compound & symmetry & case & theory & lowest zone-centre optic mode frequency (negative when imaginary) [cm⁻¹] \\
\hline
rock-salt PbTe & Fm-3m & +2.4% uniaxial strain along [111] & SevenNet-0 (machine-learned potential) & 42.18 \\
ScInSe$_2$ & P6$_3$/mmc & biaxially strained by +1% in the (0001) plane & HSE06 & 35.75 \\